Compound	Symmetry	System	Functional	Density of states within about 0.2 eV of the Fermi level [states/eV per atom]
Zr-Ag-Al compound ZrAgAl	P-6m2	(11-20)-oriented surface, 4.5 Å slab	hybrid DFT (HSE06)	0.874